crystal	case	method	remark	result
a-InGaO (In:Ga = 1:5)	O atom (neighbours Ga at 1.82 Å (which has 4 O), Ga at 1.90 Å (5 O), Ga at 1.92 Å (5 O)), defect-free, melt-quenched sample 8, broadened by 1 eV, energy scale aligned to the experimental peak of ZnO	r2SCAN with a full core hole	not checked against measurements; a learned potential made the glass	X-ray absorption cross-section σ at O K-edge peak 1 of 2 0.90 Mb; O K-edge XANES peak height (absolute cross section, 2nd of 2 peaks) 1.33 Mb
bare (10-10) face of AlN	surface Al atom (bonded to 3 N, and to C of the adsorbate; 0.1 Å above the adsorbate-free surface's top heavy atom) beside reacted AlEt3 (split into C4H10Al (on Al and N) and C2H5 (on Al)), adsorbate coverage of 1.08 per nm²	r2SCAN on r2SCAN+rVV10 geometries	other products may be lower	Al Bader charge (ground state) 2.36 e; Bader atomic charge q(Al) in the core-hole final state, hole charge counted 2.53 e